First-principles data

compound	system	theory	remark	result
Cl/Cu(100) with 7.9 Cl atoms nm⁻² adsorbed on the originally clean surface	reaction Cl(g) → Cl(surface), surface unit cell of 1.01 nm²	r2SCAN+rVV10	this method missed its lab check	average reaction energy from zero to this coverage -3.73 eV
NiAl(110) surface carrying 13.0 adsorbed chlorine atoms per nm², with no adsorbates beforehand	reaction 1/2 Cl2(g) → Cl(surface), surface unit cell of 0.92 nm²	rev-vdW-DF2//r2SCAN+rVV10	r2SCAN+rVV10 missed its lab check; a rebuilt layer, which a real surface needn't reach	average reaction energy from zero to this coverage -1.88 eV; mean reaction energy between 8.7 nm⁻² and this coverage -1.66 eV